DFT results

formula	system	functional	remark	solute binding energy at the most stable site relative to a substitutional site in bulk NiSi, negative if bound [eV]
NiSi (MnP-type), (110) twin boundary, Ag on Si site	areal solute density 1/0.68 nm⁻²	RPBE	not checked against measurements	-0.49